First-principles data

Pbcn Hf₀.₅Zr₀.₅O₂ (001) slab in vacuum (5 cation layers), indices in the a, b, c = 5.0, 5.7, 5.2 Å setting, Hf/Zr alternating plane by plane, adsorbate-free | r2SCAN on r2SCAN+rVV10 geometries (remark: not checked against measurements) | γ_surf (mean of both faces): 1.73 J m-2 | relative energy with the bulk monoclinic (P21/c) phase set to zero: 715.0 meV per cation | parent bulk phase energy with the monoclinic (P21/c) bulk set to zero: 107.5 meV per cation | absolute value of the vacuum-level discontinuity across the film: 0.00 eV
unsupported 5-cation-layer ZrO₂ (211) slab cleaved from the antipolar Pbca phase, ε∥ = +3% (biaxial), both faces clean, (hkl) in the 10.1 × 5.3 × 5.1 Å setting | LDA on r2SCAN+rVV10 geometries (remark: not checked against measurements) | γ_surf (mean of both faces, relative to the equally strained crystal): 1.38 J m-2 | total energy minus that of the strain-free bulk P21/c structure: 551.3 meV per cation | relative energy of the identically strained bulk counterpart (unstrained monoclinic P21/c bulk taken as zero): 134.3 meV per cation | absolute value of the vacuum-level discontinuity across the film: 0.00 eV
isolated slab with 6 metal-atom layers built from bulk P21/c HfO₂ in the (010) orientation, clean surface | r2SCAN+rVV10 (remark: not checked against measurements) | γ_surf (mean of both faces): 1.80 J m-2 | relative energy with the bulk monoclinic (P21/c) phase set to zero: 492.2 meV per cation | absolute value of the vacuum-level discontinuity across the film: 0.00 eV